First-principles data

Within r2SCAN, Cd4ZnSTe4 in R3m is found to have a hole effective mass (harmonic mean over directions) of 0.235 m0. Within SOGGA, cesium sodium antimonide (CsNa<sub>2</sub>Sb) in Fm-3m is found to have a hole effective mass (harmonic mean over directions) of 0.198 m0, a modulus of rigidity (Hill average) of 11.08 GPa, a Young's modulus (Voigt–Reuss–Hill average) of 27.97 GPa, a second-order elastic constant C<sub>11</sub> of 39.78 GPa and a second-order elastic constant C<sub>12</sub> of 9.54 GPa. Within PBEsol, B<sub>4</sub>PAs<sub>2</sub>Sb in Pmm2 is found to have a hole effective mass (harmonic mean over directions) of 0.239 m0, a modulus of rigidity (Hill average) of 118.8 GPa, a Young's modulus (Voigt–Reuss–Hill average) of 276.2 GPa, a Hill-averaged Poisson ratio of 0.162 and a H<sub>V</sub> (empirical estimate) of 17.95 GPa. BeCd3Se2Te2 in Fmm2 was studied in PBEsol, where its hole effective mass (harmonic mean over directions) equals 0.221 m0, its modulus of rigidity (Hill average) equals 19.33 GPa, its Young's modulus (Voigt–Reuss–Hill average) equals 51.46 GPa, its highest Γ-point phonon frequency of the simulation cell equals 439.2 cm^-1, its ΔE<sub>mix</sub> vs. P-4m2 Be<sub>2</sub>SeTe and P-4m2 Cd<sub>2</sub>SeTe equals 14.88 meV/atom and its Hill-averaged Poisson ratio equals 0.331. AgIn<sub>3</sub>P<sub>2</sub>Se<sub>2</sub> in P-4m2 was studied in r2SCAN+D3(BJ), where its hole effective mass (harmonic mean over directions) equals 0.169 m0. AsP<sub>7</sub>S<sub>12</sub> in P1 was studied in r2SCAN+D3(BJ), where its hole effective mass (harmonic mean over directions) equals 1.404 m0, its highest Γ-point phonon frequency of the simulation cell equals 509.1 cm^-1 and its ΔE<sub>mix</sub> vs. P21/c As<sub>2</sub>S<sub>3</sub> and P21/c P<sub>2</sub>S<sub>3</sub> equals -0.772 meV/atom. ordered Sn<sub>0.25</sub>Ge<sub>0.75</sub>Se in Pm was studied in rVV10, where its hole effective mass (harmonic mean over directions) equals 0.480 m0, its modulus of rigidity (Hill average) equals 15.38 GPa, its Young's modulus (Voigt–Reuss–Hill average) equals 39.18 GPa and its Hill-averaged Poisson ratio equals 0.274. Within r2SCAN+D4, KNa<sub>2</sub>H<sub>3</sub>F<sub>6</sub> in C2/m (remark: doubtful) is found to have a hole effective mass (harmonic mean over directions) of 2.914 m0. calcium zinc telluride (Ca<sub>2</sub>ZnTe<sub>3</sub>) in P-3m1 was studied in PBEsol, where its hole effective mass (harmonic mean over directions) equals 0.280 m0, its modulus of rigidity (Hill average) equals 11.27 GPa, its Young's modulus (Voigt–Reuss–Hill average) equals 31.27 GPa, its second-order elastic constant C<sub>11</sub> equals 61.56 GPa and its second-order elastic constant C<sub>12</sub> equals 43.12 GPa. strontium palladium fluoride (SrPdF<sub>6</sub>) in R-3 was studied in GLLB-SC (remark: doubtful), where its hole effective mass (harmonic mean over directions) equals 4.561 m0. ScAsSSe<sub>3</sub> in P1 was studied in r2SCAN, where its hole effective mass (harmonic mean over directions) equals 1.459 m0. Na<sub>2</sub>H<sub>2</sub>ClF<sub>3</sub> in Pm was studied in PBEsol (remark: doubtful), where its hole effective mass (harmonic mean over directions) equals 1.811 m0. Cs<sub>2</sub>AcLaS<sub>3</sub>O in Pm was studied in SCAN+rVV10 (remark: doubtful), where its hole effective mass (harmonic mean over directions) equals 1.109 m0. Within LDA, Ba<sub>2</sub>Bi<sub>2</sub>O<sub>2</sub>Te<sub>2</sub>S in C2/m (remark: doubtful) is found to have a hole effective mass (harmonic mean over directions) of 0.409 m0. Sn3S2Se4 in P3m1 was studied in r2SCAN+D3(BJ), where its hole effective mass (harmonic mean over directions) equals 0.603 m0. Within r2SCAN, lithium silver gallium selenide (LiAgGa<sub>2</sub>Se<sub>4</sub>) in I-4 is found to have a hole effective mass (harmonic mean over directions) of 0.481 m0, a highest Γ-point phonon frequency of the simulation cell of 325.8 cm^-1 and a ΔE<sub>mix</sub> vs. I-42d AgGaSe<sub>2</sub> and I-42d LiGaSe<sub>2</sub> of -1.049 meV/atom. Within optB86b-vdW, PbB<sub>2</sub>O<sub>3</sub>F<sub>2</sub> in P31m (remark: doubtful) is found to have a hole effective mass (harmonic mean over directions) of 1.771 m0. Within LDA, MnScAlS<sub>2</sub>Se<sub>2</sub> in P1 (remark: doubtful) is found to have a hole effective mass (harmonic mean over directions) of 2.013 m0. Within mTASK, Li4AuI2Cl in P2/m (remark: doubtful) is found to have a hole effective mass (harmonic mean over directions) of 0.717 m0. Within r2SCAN, InAlPSb in P3m1 is found to have a hole effective mass (harmonic mean over directions) of 0.213 m0. Within optB88-vdW, NaK2I3 in P-3m1 is found to have a hole effective mass (harmonic mean over directions) of 0.986 m0. Cs<sub>2</sub>TeO<sub>4</sub> in I4/mmm was studied in SCAN+rVV10, where its hole effective mass (harmonic mean over directions) equals 1.684 m0. cesium silver chloride (CsAg<sub>2</sub>Cl<sub>3</sub>) in Immm was studied in PBEsol, where its hole effective mass (harmonic mean over directions) equals 0.938 m0, its modulus of rigidity (Hill average) equals 8.07 GPa, its Young's modulus (Voigt–Reuss–Hill average) equals 22.17 GPa, its Hill-averaged Poisson ratio equals 0.373 and its longitudinal sound speed in the polycrystalline material equals 2.928 km s⁻¹. Cd2BiSbO6 in R-3 was studied in r2SCAN+rVV10, where its hole effective mass (harmonic mean over directions) equals 1.333 m0. KRbH<sub>2</sub>I<sub>4</sub> in I422 was studied in r2SCAN, where its hole effective mass (harmonic mean over directions) equals 0.842 m0, its highest Γ-point phonon frequency of the simulation cell equals 754.9 cm^-1 and its ΔE<sub>mix</sub> vs. I4/mcm RbHI<sub>2</sub> and I4/mcm KHI<sub>2</sub> equals 2.236 meV/atom. Within LMBJ, Ga<sub>2</sub>BP<sub>3</sub> in P3m1 is found to have a hole effective mass (harmonic mean over directions) of 0.303 m0. Al<sub>5</sub>Bi<sub>2</sub>AsSe<sub>3</sub> in Pmm2 was studied in PBEsol, where its hole effective mass (harmonic mean over directions) equals 0.237 m0, its modulus of rigidity (Hill average) equals 17.84 GPa, its Young's modulus (Voigt–Reuss–Hill average) equals 45.24 GPa, its highest Γ-point phonon frequency of the simulation cell equals 408.8 cm^-1, its ΔE<sub>mix</sub> vs. Pmm2 Al<sub>5</sub>As<sub>3</sub>Se<sub>3</sub> and Pmm2 Al<sub>5</sub>Bi<sub>3</sub>Se<sub>3</sub> equals 17.86 meV/atom and its Hill-averaged Poisson ratio equals 0.268. Within PBEsol, ordered K<sub>0.75</sub>Rb<sub>0.25</sub>Br in Cmmm is found to have a hole effective mass (harmonic mean over directions) of 1.279 m0, a modulus of rigidity (Hill average) of 7.79 GPa, a Young's modulus (Voigt–Reuss–Hill average) of 19.91 GPa, a Hill-averaged Poisson ratio of 0.279 and a longitudinal sound speed in the polycrystalline material of 2.917 km s⁻¹. barium calcium gold arsenide (BaCaAuAs) in F-43m was studied in TM, where its hole effective mass (harmonic mean over directions) equals 0.265 m0. Within WC, potassium lanthanum oxide (KLaO<sub>2</sub>) in P6<sub>3</sub>/mmc (remark: doubtful) is found to have a hole effective mass (harmonic mean over directions) of 1.762 m0. Within revTPSS, ordered InSe<sub>0.5</sub>S<sub>0.5</sub> in P2/m is found to have a hole effective mass (harmonic mean over directions) of 0.610 m0. GaAsO<sub>4</sub> in F-43m was studied in PBEsol (remark: doubtful), where its hole effective mass (harmonic mean over directions) equals 2.236 m0.